Calculated properties

According to LAK on r2SCAN geometries, an O atom (bonded to 3 In and 1 Zn; 3.61 Å from the defect) at interstitial H (charge -1; as H on metal; nearest metals Zn at 1.7 Å, Zn at 1.7 Å, Zn at 1.8 Å, In at 2.9 Å and Zn at 3.3 Å) in amorphous 5:1:6 indium-gallium-zinc oxide (remark: such values missed their lab check; a learned potential made the glass; usually not the lowest form at this charge; includes a lasting rearrangement of the glass) has a quadrupole coupling C_Q of ¹⁷O of 1.86 MHz. At the ωB97M-V//ωB97X-D3(BJ) level, the reaction AsHCl2(g) + e⁻ → AsHCl(g) + Cl⁻(g) (remark: not checked against measurements) shows a thermochemical threshold energy at 0 K of -0.43 eV. According to r2SCAN ΔSCF on r2SCAN+rVV10 geometries, a surface Co atom (bonded to 9 Co, and to Cl of the adsorbate; level with the adsorbate-free surface's top heavy atom; one of 3 alike) beside reacted MoO2Cl2 (split into ClMoO2 (on Co) and Cl (on Co)) on bare Co(0001) (coverage 1.19 per nm²) (remark: its lab check passed, but had no case like this; its calibration, in a metal, may not carry over; other products may be lower; about the mean of a spin-split line) has a core-level Co 2p3/2 binding energy (from the Fermi level, calibrated to one measured line) of 778.26 eV. According to r²SCAN, an O atom (neighbours Ga at 1.85 Å (which has 4 O), Ga at 1.96 Å (4 O), Zn at 2.00 Å (4 O); 2.29 Å from the defect) at an O vacancy (charge +2; the missing O was bonded to 1 In, 1 Ga and 1 Zn; nearest metals In at 1.9 Å, Zn at 2.0 Å, Ga at 2.5 Å, Ga at 3.1 Å and Ga at 3.3 Å) in melt-quenched amorphous InGaZnO4 (quench rate 270 K/ps) (remark: such values missed their lab check; a learned potential made the glass) has a quadrupole coupling C_Q of ¹⁷O of 3.41 MHz and a field-gradient asymmetry η of 0.76. According to r2SCAN + T-matrix and Boltzmann transport, a substitutional Al dopant (Al_Ge) in germanium (q = -1, defect density 1×10²⁰ cm⁻³, without phonon-carrier scattering) (remark: this method missed its lab check on dopants that give free carriers) has a lattice thermal conductivity at 300 K (with only the defect's mass change) of 54.4 W/(m K) and a lattice thermal conductivity at 300 K (with only the defect's force-constant change) of 54.3 W/(m K). At the PBEsol ΔSCF on r2SCAN geometries level, a Ge dopant on an Y site (Ge_Y) in cubic yttrium(III) oxide [Ia-3, cubic] (charge -1, on the Y site with 6 O at 2.28 Å, atom: Ge with 3 O at 2.01 to 2.06 Å, part of the defect) (remark: such values missed their lab check) shows a core-level Ge 2p binding-energy shift (relative to Ge on Y's site at charge +1) of -1.62 eV. At the PBEsol on rescaled r2SCAN geometries level, an isolated 0.99 nm thick (110) slab of copper dialuminide [I4/mcm, tetragonal] (9-layer slab, Al-terminated on both sides, outermost Al–Al interlayer spacing 1.35 Å before relaxation, ordered O adlayer on the top surface at 4.9 atoms/nm², transport along [1-1-1] at 300 K) (remark: not checked against measurements) shows a ballistic conductance per width of 7.85 G₀/nm, a ballistic conductance per cross-sectional area of 0.613 ×10¹⁵ S/m², a ratio to the bulk's ballistic conductance per area of 0.624, a ratio to the bulk's conductivity (at the same constant relaxation time) of 0.404 and a ratio to the clean film's ballistic conductance (along the same crystal direction) of 0.633. At the rev-vdW-DF2 level, cyclo[CH2CH2CH2CH2CH2CH2CHCH]* on Al/Ir-terminated IrAl(110) (remark: this method missed its lab check on binding energies) shows a harmonic free energy of adsorption at 10 Pa (200 °C) of -0.19 eV, a harmonic free energy of adsorption at 10 Pa (300 °C) of 0.09 eV and a harmonic free energy of adsorption at 10 Pa (400 °C) of 0.37 eV. According to r2SCAN + harmonic transition-state theory, regular indium-oxygen bond near the interface of amorphous HfO2 on amorphous InGaZn4O7 (0.7 Å into the amorphous InGaZn4O7 from interface 2, total charge 0, reaction: among the atoms of In-O + H2O, a step that breaks Zn-O, O-Hf, Hf-O, Hf-O and O-H and forms In-O, Zn-O, Hf-O and O-H) (remark: one path at one site in one model; a more direct path may be much lower; only H's modes are counted; no tunnelling; not checked against measurements) has a kinetic isotope effect on the forward rate, hydrogen over deuterium (at 125 °C) of 1.6, a kinetic isotope effect on the forward rate, hydrogen over deuterium (at 400 °C) of 1.4, a kinetic isotope effect on the reverse rate, hydrogen over deuterium (at 125 °C) of 1.5 and a kinetic isotope effect on the reverse rate, hydrogen over deuterium (at 400 °C) of 1.5. At the scalar-relativistic LDA level, the krypton–tin neutral-atom pair in isolation (pair energy minus the sum of the isolated-atom energies, lowest state found) (remark: not checked against measurements) shows an interaction energy (1.3 Å apart) of 65.50 eV, an interaction energy (1.4 Å apart) of 45.10 eV, an interaction energy (1.5 Å apart) of 31.07 eV, an interaction energy (1.6 Å apart) of 21.35 eV, an interaction energy (1.8 Å apart) of 9.949 eV and an interaction energy (2 Å apart) of 4.469 eV. At the r2SCAN ΔSCF on r2SCAN+rVV10 geometries level, a Mo atom (in Cl2Mo; bonded to 2 Cl, and to 4 Mo of the surface) of the adsorbed product of the step MoCl3* → MoCl2* + Cl* (earlier: MoCl5 dissociates at its bond to Cl, then the fragment gives Cl to the face) on bare (110)-oriented molybdenum surface (adsorbed at an areal density of 0.89/nm²) (remark: not checked against measurements; the product may have lower forms; less sure for a transition metal in a compound) shows a core-level Mo 3d5/2 binding-energy shift (relative to Mo bonded to 6 C in gaseous hexacarbonylmolybdenum, after adding the adsorbate-free surface's work function) of -2.80 eV, an initial-state part of the Mo 3d5/2 shift (relative to Mo bonded to 6 C in gaseous hexacarbonylmolybdenum, after adding the adsorbate-free surface's work function) of 0.31 eV and a final-state (screening) part of the Mo 3d5/2 shift (relative to Mo bonded to 6 C in gaseous hexacarbonylmolybdenum, after adding the adsorbate-free surface's work function) of -3.11 eV. According to rev-vdW-DF2, Al(MeCp)(CH3)2 adsorbed on Al/Sc-terminated Al3Sc(111) (remark: some starts fell apart, so it may be short-lived) has a shortest bond from adsorbate Al to surface Al of 2.74 Å, a shortest bond from adsorbate Al to surface Sc of 2.97 Å, a shortest bond from adsorbate C to surface Sc of 2.54 Å, a shortest bond from adsorbate H to surface Sc of 2.28 Å, a longest Al-C bond length within the adsorbate of 2.27 Å and a longest C-C bond length within the adsorbate of 1.49 Å. According to scalar-relativistic MP2, the chlorine–rubidium neutral-atom pair in isolation (pair energy minus the sum of the isolated-atom energies, lowest state found) (remark: not checked against measurements) has an interaction energy (1.5 Å apart) of 20.29 eV, an interaction energy (1.6 Å apart) of 13.68 eV, an interaction energy (1.8 Å apart) of 4.927 eV, an interaction energy (2 Å apart) of 0.074 eV and an interaction energy (2.2 Å apart) of -2.491 eV. According to TASK on r2SCAN geometries, heavily doped Ge (Fd-3m) with Tl substituting for 0.781% of the host atoms (3.4×10²⁰ cm⁻³) (periodic charge-neutral doping, pristine r2SCAN lattice constants, SOC not included, using the L-valley conduction band edge) (remark: not checked against measurements) has a band velocity relative to the undoped band's (corrected for the array's band folding, at the Fermi surface) of 0.96, a spectral weight kept by the unfolded band (at the Fermi surface) of 83 %, a share of the band on Tl (at the Fermi surface) of 4.3 % and a share of the band on the replaced atom before doping (at the Fermi surface) of 0.8 %. According to PBE0-D3(BJ)/SMD//B3LYP-D4, the aqueous oxidation of the Si-H bond of Si(OSiH3)3-H (a cluster model of silicon's native oxide) by H2O2 with NH3 (3 extra waters included explicitly, relative to the preassociated etchant at 1 M, multistep oxidation path) (remark: this method missed its lab check) has a Gibbs energy of the reactant complex relative to the separated reactants (25 °C) of 37.8 kJ/mol, a Gibbs energy of the first transition state relative to the separated reactants (Si-O forms, 25 °C) of 64.8 kJ/mol, a Gibbs energy of the intermediate relative to the separated reactants (adduct, 25 °C) of 37.4 kJ/mol, a Gibbs energy of the second transition state relative to the separated reactants (H-O forms, Si-H breaks and O-O breaks, 25 °C) of 75.3 kJ/mol and a Gibbs energy of the product complex relative to the separated reactants (25 °C) of -434.8 kJ/mol. According to r2SCAN on r2SCAN+rVV10 geometries, a C atom (in C2H5S; bonded to 2 H, C and S) of reacted EtSH (split into C2H5S (on Hf) and H (on O)) on pristine monoclinic HfO2(001) (adsorbed at an areal density of 0.95/nm²) (remark: the surface is metastable, as it has a lower form; other products may be lower) has a Bader charge of C (ground state) of 0.02 e, a Bader charge of C (with the core hole, counting its charge) of -1.05 e and an adsorbate's gain of Bader electrons with the core hole (which overstates the charge transfer) of 0.21.